Simulation summary

ωB97M-V//ωB97X-D3(BJ) gives the gas-phase dissociative electron attachment e⁻ + Ru(acac)(CO)2 → Ru(acac)(CO)⁻ + CO (acac: acetylacetonato) (remark: not checked against measurements; a ground state's spin is unsure) a thermochemical threshold at 0 K of 1.00 eV.